Calculated properties

freestanding (101)-oriented tetragonal HfO2 (P42/nmc) thin film with a thickness of 6 cation layers, indexed on a 3.6 × 3.6 × 5.2 Å cell, with 2 H2O taken up on each face, doped with 2 Al for Hf and 1 O vacancy per 45 Å² cell, dopants in the second cation layer at the face with the lower vacuum level before doping / LDA on r2SCAN+rVV10 geometries (remark: not checked against measurements; includes the doped film's leaving its phase; sensitive to the arrangement of H) / Δ(ΔE_vac) on doping (higher minus lower vacuum-level face of the undoped film) 2.31 eV